{"compound": "LiScSb", "space_group": "P4/nmm", "method": "the RPA on a second structure type (on r²SCAN's orbitals)", "relative energy of the half-Heusler form by the RPA [meV per atom]": 187, "absolute RPA energy difference from the half-Heusler form [meV per atom]": 187}